At the GAM level, BiSn₃Cd₃As₂Sb₃ [Cm, #8] shows a density of states within about 0.4 eV of the Fermi energy of 0.239 states/eV per atom and a ΔE_mix vs. R3m CdSnAsSb and R3m CdSnBiSb of 2.097 meV per atom.
At the rVV10 level, C3BrN [P21/m] (remark: doubtful: it relaxed to a cell whose proportions differ from the given one's by over 8%) shows a softest optical mode frequency at q = 0 (negative if unstable) of 40.36 cm-1.
According to PET-OMAD-S (machine-learned potential), Ta₂SiGe [Amm2, #38] (remark: without LO-TO splitting) has a highest optical phonon frequency at Γ of 372 cm-1.
According to r2SCAN, LiHTe [Ama2, #40] has a V/N of 24 Å³/atom.
At the PBEsol level, Cs2Pb2I2Cl3Br [Amm2] shows a bulk modulus of 19 GPa.
According to r2SCAN, AgMgCa₄ [P4/mmm, #123] has an E_form of -0.1 eV/atom.
At the r2SCAN+rVV10 level, Al₂CuAgO₄ [P6̄m2, #187] (remark: doubtful) shows a mh* (harmonic average over directions) of 6.452 m₀.
According to PBEsol, L21 GaFe₂Nb has a Voigt–Reuss–Hill shear modulus of 122.8 GPa, a modulus of elasticity (Hill average) of 314.1 GPa, an elastic modulus C11 of 383.9 GPa, an elastic modulus C12 of 163.1 GPa, an elastic modulus C44 of 131.8 GPa and a Poisson's ratio from the Hill-averaged bulk and shear moduli of 0.279.
According to vdW-DF3-opt1, BaMg3Se4 [Pm-3m] (remark: doubtful: the cell and its end members may not have kept one structure) has a ΔE_mix vs. Fm3̄m MgSe and Fm3̄m BaSe of 290.6 meV per atom.
At the PET-OMat-S (machine-learned potential) level, IrCaB [P6̄m2, #187] (remark: without LO-TO splitting) shows a highest optical phonon frequency at Γ of 641 cm-1.
According to vdW-DF-cx, SnBe₂SiAs₄ [I4̄, #82] (+0.8% biaxial strain in the (110) plane) has a V/N of 21 Å³/atom.
According to PBEsol, ZnHg₂CdTe₄ [P4̄m2, #115] has a bulk modulus of 43 GPa.
At the r2SCAN level, Mo₃ZrB₄ [Pmm2, #25] shows an electron-phonon coupling constant λ of 0.499 and a conduction-electron mean free path at 300 K of 5.729 nm.
According to TM, AlB2-type vanadium diboride has a calculated energy band gap of 0.0 eV. In experiments on VB2 (P6/mmm), the band gap is 0 eV (a metal, no gap).
At the rVV10 level, Ge₂SSe₃ [Cm, #8] (-1.2% biaxial strain in the (001) plane) shows a calculated energy band gap of 0.6 eV.
According to PBEsol, ZnCd₃Se₃Te [Pm, #6] (-2.4% biaxial strain in the (010) plane) has a softest optical mode frequency at q = 0 (negative if unstable) of 31.14 cm-1.